Calculated properties

| formula | space group | system | functional | remark | result |
|---|---|---|---|---|---|
| Ru(cymene)(tmm) adsorbed on Ru(0001) precovered with 3.8 NH per nm² | - | 1.59 nm² cell, cymene: p-cymene, tmm: trimethylenemethane | optB88-vdW//rev-vdW-DF2 | the same calculation in rev-vdW-DF2 missed its lab check on clean surfaces | adsorption energy (negative if bound) -0.95 eV; change in adsorption energy from the clean surface (positive if weaker) 0.79 eV |
| polar orthorhombic (Pca21) Hf0.25Zr0.75O2 with Mg on 6.25% of the cation sites and compensating vacancies on 3.12% of the O sites | - | zero stress, single Zr23Hf7Mg2O62 SQS, homogeneous polarization switching via the tetragonal phase | r2SCAN+rVV10 | this method missed its lab check; real films switch at far lower fields | intrinsic coercive field from the path's steepest slope (forward) 7.8 MV/cm; intrinsic coercive field from the path's steepest slope (backward) 6.1 MV/cm |
| antiparallel bilayer of GaSe-type AlSe on GaSe in AbbA CbbC stacking | - | site order bottom to top, uppercase = anion, coherently strained layers | rev-vdW-DF2 with spin-orbit coupling | not checked against measurements | valence band maximum relative to the vacuum above (at 0.14 of the way from Γ to K) -5.657 eV; share of the valence band maximum on layer 1 from the bottom 62 %; share of the valence band maximum on layer 2 from the bottom 38 %; conduction band minimum relative to the vacuum above (at M) -4.122 eV; share of the conduction band minimum on layer 1 from the bottom 32 %; share of the conduction band minimum on layer 2 from the bottom 68 % |
| interstitially incorporated Ag in amorphous HfO2 | - | q = +1, average of the lowest-energy sites of the cells | r2SCAN meta-GGA | this method missed its lab check; a learned potential made the glass | distance from Ag to its nearest atom 2.17 Å |
| Sb adatom on Cu(110) | - | - | DFT (PBEsol) | not checked against measurements | adsorption energy from the free atom (negative if bound) -4.445 eV |
| bare (10-10) facet of hexagonal wurtzite ZnO | - | C atom (bonded to H and 2 O, and to O of the surface) of intact adsorbed HCOOH, at a coverage of 0.75/nm² | r2SCAN ΔSCF on r2SCAN+rVV10 geometries | not checked against measurements; at best metastable, as a reacted form is lower | core-level C 1s binding-energy shift (relative to C bonded to H and 2 O in gaseous HCOOH) -1.80 eV; initial-state part of the C 1s shift (relative to C bonded to H and 2 O in gaseous HCOOH) 0.54 eV; final-state (screening) part of the C 1s shift (relative to C bonded to H and 2 O in gaseous HCOOH) -2.34 eV |
| monoclinic HfO2 | P21/c | Sn on Hf's site next to Ti on Hf's site, charge -1, spin 1/2, about C1 symmetry, nucleus: O with 1 Hf at 2.01 Å, 1 Sn at 2.02 Å and 1 Ti at 2.06 Å, 2.06 Å from the atom with the most spin | HSE06 hybrid DFT | - | principal ¹⁷O hyperfine value (smallest in size) 1.65 MHz; principal ¹⁷O hyperfine value (middle in size) 3.19 MHz; principal ¹⁷O hyperfine value (largest in size) 3.90 MHz; core-polarization part of the isotropic ¹⁷O hyperfine coupling -1.25 MHz |
| a 3-layer stack of α-In2Se3-type Ga2Se3 (fourfold side up) in AcBbA BaCcB CbAaC stacking | - | sites lettered from the bottom, anions in capitals | r2SCAN+rVV10 | not checked against measurements; rough, as the gap is nearly or fully closed | share of the conduction band minimum on layer 2 from the bottom 5 %; share of the conduction band minimum on layer 3 from the bottom 95 % |